1. single gold adatom at the B-type step edge, with its triangular microfacet, on zinc (0001): transition-state theory on PBEsol with r2SCAN+rVV10's prefactor (remark: the same calculation in r2SCAN+rVV10 missed its lab check on barriers; the adatom is metastable, as it's lower once it enters or rearranges the surface) hop frequency per pathway along the bottom of the step at 25 °C 930000 s⁻¹, hop frequency per pathway along the bottom of the step at 100 °C 1.7e+07 s⁻¹, hop frequency per pathway along the bottom of the step at 250 °C 4.7e+08 s⁻¹, hop frequency per pathway along the bottom of the step at 400 °C 2.9e+09 s⁻¹